Compound & System & Functional & Remark & Base-10 logarithm of the reaction rate in s⁻¹ per unoccupied site, starting from the gaseous reactant at 1 Torr and 25 °C & Base-10 logarithm of the reaction rate in s⁻¹ per unoccupied site, starting from the gaseous reactant at 1 Torr and 250 °C & Base-10 logarithm of the reaction rate in s⁻¹ per unoccupied site, starting from the gaseous reactant at 1 Torr and 600 °C & log10 of the rate constant in s⁻¹ for reaction from the adsorbed state at 25 °C & log10 of the rate constant in s⁻¹ for reaction from the adsorbed state at 250 °C & log10 of the rate constant in s⁻¹ for reaction from the adsorbed state at 600 °C \\
\hline
silicon (100) surface in the 2×1 reconstruction with one fluorine atom at each end of every dimer & etch step (*Ge)2(*GeF)SiF + HF(g) → (*Ge)(*GeF)SiF2 + *GeH (HF breaking the Si-Ge back bond; Ge in place of three of the site's Si neighbours), 1.18 nm² slab model & transition-state theory on r2SCAN+rVV10 & this method missed its lab check on barriers & -13.8 & -6.7 & -2.8 & -11.0 & -1.2 & 3.9 \\